Calculated properties

PBE gives a neutral antimony-on-sulfur antisite (6-fold site) in a sheet of Sb4S3Te3 (20-atom cell) a work function Φ of 5.1 eV.
r2SCAN gives the (001) facet of Ta2NbC3 in Immm (9.4 Å film) a work function Φ of 4.0 eV.
PBE predicts that the (110) facet of B2 HfCo (13.2 Å film) (remark: not the ground state; doubtful) has a work function Φ of 4.0 eV.
PBEsol gives the (001) surface of rock-salt YSb in Fm-3m (18.4 Å film) a work function Φ of 4.2 eV.